NiZrF6 (Fm-3m) by r²SCAN+U => Neel temperature 5.4 K, mean field temperature 7.3 K, Curie Weiss temperature -8.5 K, magnon bandwidth 2.0 meV, fastest magnon speed 1.4 km/s